[HISS+SOC] InGa₄As₅ [I4̄m2], (100) slab, film thickness 8.1 Å: IP = 5.5 eV
[r2SCAN+rVV10] MgV₂O₂F₈ [C2/m], freestanding sheet, 1 monolayer: IP = 10.2 eV